First-principles data

Calculations on the (001) surface of SrV2O6 (C2/c) (8.4 Å film) with PBEsol+U yield a valence band maximum below the vacuum level of 6.26 eV. Calculations on Cr3Si-type trimolybdenum silicide with DFT-HSE06 yield a near-Fermi-level density of states (DOS, window half-width ≈ 0.4 eV) of 0.388 states/eV per atom. Calculations on Ni₂CuAl (Pmmm) with optPBE-vdW yield a polycrystalline transverse sound velocity of 2.903 km s⁻¹ and a Debye temperature from elastic wave velocities of 425.5 K. Calculations on Bi substituting for Zr in SrZrO3 (Pnma) (1 in 8) with MACE-MPA-0 (machine-learned potential) yield a substitution energy E_sub of 7.28 eV.